First-principles data

- a-Ga-Zn-O (cation ratio Ga:Zn = 1:1), Ga atom (bonded to 4 O at 1.82 to 1.88 Å) (the 3rd highest in coupling of 3 such), pristine, quenched model 5: r2SCAN with semicore states (remark: such values missed their lab check; a learned potential made the glass) quadrupole coupling C_Q of ⁷¹Ga -10.2 MHz
- a-In-Ga-O (cation ratio In:Ga = 1:2), Ga atom (bonded to 6 O at 1.89 to 2.08 Å), pristine, quenched model 8: LAK on r2SCAN geometries (remark: such values missed their lab check; a learned potential made the glass; the sign means little, as η is near 1) quadrupole coupling C_Q of ⁷¹Ga 10.0 MHz
- a-Ga-Zn-O (cation ratio Ga:Zn = 2:1), Ga atom (bonded to 4 O at 1.83 to 1.87 Å) (the higher in coupling of 2 such), pristine, quenched model 5: r2SCAN with semicore states (remark: such values missed their lab check; a learned potential made the glass) quadrupole coupling C_Q of ⁷¹Ga 15.3 MHz
- amorphous In-Ga oxide (In:Ga = 1:5), Ga atom (bonded to 4 O; 3.78 Å from the defect) at an O vacancy with one H 3.2 Å away (charge -1; as H on metal; the missing O was bonded to 3 Ga; the metals nearest to the vacant site are Ga at 1.6 Å, In at 1.8 Å, Ga at 2.1 Å, Ga at 3.1 Å and Ga at 3.4 Å): LAK on r2SCAN geometries (remark: such values missed their lab check; a learned potential made the glass; metals trap two of the electrons, and in HSE06 such forms are almost never as stable as charge +1) quadrupole coupling C_Q of ⁷¹Ga -16.9 MHz
- a-Ga-Zn-O (cation ratio Ga:Zn = 1:2), Ga atom (bonded to 5 O; 3.68 Å from the defect) at interstitial H (charge +1; as a hydroxyl; nearest metals Zn at 2.3 Å, Zn at 2.5 Å, Ga at 2.6 Å, Zn at 2.8 Å and Ga at 2.9 Å): LAK on r2SCAN geometries (remark: such values missed their lab check; a learned potential made the glass; includes a lasting rearrangement of the glass) quadrupole coupling C_Q of ⁷¹Ga -25.8 MHz
- amorphous Ga2O3, Ga atom (neighbours O at 1.84, 1.89, 1.91, 1.94 and 2.12 Å; nearest metal Ga at 2.84 Å; 1.95 Å from the defect) at an O vacancy (charge +2; the missing O was bonded to 3 Ga; nearest metals Ga at 1.9 Å, Ga at 1.9 Å, Ga at 2.0 Å, Ga at 3.1 Å and Ga at 3.2 Å): LAK on r2SCAN geometries (remark: such values missed their lab check; a learned potential made the glass) quadrupole coupling C_Q of ⁷¹Ga -16.5 MHz, field-gradient asymmetry η 0.81
- amorphous phase of In-Ga-Zn-O with 1:4:1 cation stoichiometry, Ga atom (bonded to 5 O; 3.41 Å from the defect) at an O vacancy (charge 0; the missing O was bonded to 1 In and 2 Ga; nearest metals Ga at 1.8 Å, In at 1.8 Å, Ga at 2.6 Å, Ga at 3.3 Å and Ga at 3.3 Å): LAK on r2SCAN geometries (remark: such values missed their lab check; a learned potential made the glass; the sign means little, as η is near 1) quadrupole coupling C_Q of ⁷¹Ga 18.0 MHz
- a-Ga-Zn-O (cation ratio Ga:Zn = 1:5), Ga atom (neighbours O at 1.84, 1.84 and 1.86 Å; H at 1.58 Å; nearest metal Zn at 2.84 Å; 1.58 Å from the defect) at an O vacancy holding two H (charge 0; as two H on metals; the missing O was bonded to 1 Ga and 3 Zn; nearest metals Zn at 1.6 Å, Ga at 2.0 Å, Zn at 2.2 Å, Zn at 2.3 Å and Ga at 3.3 Å): HSE06 on r2SCAN geometries (remark: such values missed their lab check; a learned potential made the glass) quadrupole coupling C_Q of ⁷¹Ga -17.5 MHz, field-gradient asymmetry η 0.68
- a-In-Ga-O (cation ratio In:Ga = 3:1), Ga atom (bonded to 5 O at 1.86 to 2.01 Å), pristine, quenched model 5: LAK on r2SCAN geometries (remark: such values missed their lab check; a learned potential made the glass) quadrupole coupling C_Q of ⁷¹Ga 8.0 MHz
- a-Ga-Zn-O (cation ratio Ga:Zn = 5:1), Ga atom (bonded to 4 O at 1.81 to 1.86 Å) (the lower in coupling of 2 such), pristine, quenched model 4: r2SCAN with semicore states (remark: such values missed their lab check; a learned potential made the glass) quadrupole coupling C_Q of ⁷¹Ga -23.6 MHz
- amorphous phase of In-Ga-Zn-O with 4:1:1 cation stoichiometry, Ga atom (bonded to 4 O; 2.97 Å from the defect) at interstitial H (charge -1; as H on metal; nearest metals In at 1.8 Å, Zn at 2.0 Å, In at 2.6 Å, Ga at 3.0 Å and Ga at 3.2 Å): HSE06 on r2SCAN geometries (remark: such values missed their lab check; a learned potential made the glass; usually not the lowest form at this charge) quadrupole coupling C_Q of ⁷¹Ga 14.2 MHz
- a-In-Ga-O (cation ratio In:Ga = 2:1), Ga atom (bonded to 4 O; to 5 O without the defect; 2.08 Å from the defect) at an O vacancy (charge +2; the missing O was bonded to 2 In and 1 Ga; nearest metals Ga at 2.1 Å, In at 2.3 Å, In at 2.4 Å, In at 3.4 Å and In at 3.6 Å): r2SCAN (remark: such values missed their lab check; a learned potential made the glass) quadrupole coupling C_Q of ⁷¹Ga 14.3 MHz, field-gradient asymmetry η 0.30